An interstitial O atom (O_i) in β-Si3N4 (P6_3/m) (in its lowest form at each charge) was studied in HSE06 (remark: a doubtful state; it may have changed its form; not checked against measurements), where its Fermi level above EV at which the stable charge state changes between 0 and -2, with +2% biaxial strain in the (001) plane equals 2.211 eV.